Calculated properties

| Formula | Symmetry | System | Theory | Remark | Result |
|---|---|---|---|---|---|
| tetragonal Mn2FePt | I-4m2 | - | r2SCAN | - | principal EFG component Vzz at the Pt site -19.0 ×10²¹ V/m²; Pt quadrupolar asymmetry parameter ηQ 0.00 |
| monoclinic BaAsS2 | P21/c | - | HSE06+SOC | - | intrinsic carrier conc. (T = 900 K) 1.2e+15 cm⁻³ |
| triclinic RbAg2IrCl8 | P-1 | - | r²SCAN+rVV10 | - | DOS at EF with SOC 0.32 per eV per atom |
| monoclinic Na2CeSbTe4 | P2/m | - | r²SCAN+rVV10 | - | average partial charge on sodium by Bader partitioning 0.85 e; average partial charge on cerium by Bader partitioning 1.69 e; average partial charge on antimony by Bader partitioning 0.75 e; average partial charge on tellurium by Bader partitioning -1.03 e |
| orthorhombic ScHf2NiIr2Al3 | Amm2 | - | r2SCAN | - | unsigned quadrupole coupling constant (QCC) of Hf 1443 MHz; highest zero-field quadrupole resonance frequency of the Hf nuclei 308 MHz |
| non-crystalline Ge0.31Sb0.23Te0.3Se0.16 | - | - | r²SCAN with HSE06's shift | a learned potential made the glass; this method failed a lab check: Tauc gap, between like materials | calculated Tauc gap 0.586 eV |
| orthorhombic Pd2AgAu | Imma | - | r2SCAN | - | principal EFG component Vzz at the Au site 5.93 ×10²¹ V/m²; Au quadrupolar asymmetry parameter ηQ 0.23; unsigned quadrupole coupling constant (QCC) of Au 78.5 MHz; highest zero-field quadrupole resonance frequency of the Au nuclei 39.6 MHz |
| tetragonal NdMnSi | P4/nmm | - | r2SCAN | - | density of states at the Fermi level 0.18 per eV per atom |
| orthorhombic Bi2HgNpO8 | Cmmm | - | r2SCAN | - | principal EFG component Vzz at the Hg site -46.3 ×10²¹ V/m²; Hg quadrupolar asymmetry parameter ηQ 0.37 |
| 2H-CuFeO2 | P63/mmc | - | r²SCAN+SOC | - | orbital moment of Fe for c-axis magnetisation 0.024 μB; orbital moment per Fe atom (M ∥ a) 0.017 μB |
| monoclinic ordered BeSnAs0.5P1.5 | C2 | n-type conduction | HSE06+SOC | - | (PF/τ)_max (300 K, abs(S) ≥ 100 μV/K) 7.9 ×10¹⁰ W/(m K² s); (PF/τ)_max (600 K, abs(S) ≥ 100 μV/K) 26 ×10¹⁰ W/(m K² s) |
| tetragonal ScCoIr2B | P4/mmm | - | r2SCAN | - | principal EFG component Vzz at the Ir site -19.1 ×10²¹ V/m²; Ir quadrupolar asymmetry parameter ηQ 0.30; unsigned quadrupole coupling constant (QCC) of Ir 377 MHz; highest zero-field quadrupole resonance frequency of the Ir nuclei 191 MHz |
| MgHgI2 | R-3m | - | r²SCAN+rVV10 | - | unsigned quadrupole coupling constant (QCC) of Hg 6.55 MHz; highest zero-field quadrupole resonance frequency of the Hg nuclei 3.28 MHz |
| cubic Co3InB | Pm-3m | - | r²SCAN+SOC | - | magnetic anisotropy energy density -1.20 MJ/m³; MCA energy -0.22 meV per magnetic atom |
| Fm-3m lead sulfide (100) on top of P-4m2 InGaP2 (100) [zincblende (110)] | - | - | r²SCAN+rVV10 with HSE06 band edges | this method missed its lab check | conduction band step from InGaP2 to PbS -1.20 eV |
| tetragonal Ba2Ca2As2O | I4/mmm | hole transport | HSE06+SOC | - | (PF/τ)_max (600 K, abs(S) ≥ 100 μV/K) 9.6 ×10¹⁰ W/(m K² s); (PF/τ)_max (900 K, abs(S) ≥ 100 μV/K) 22 ×10¹⁰ W/(m K² s) |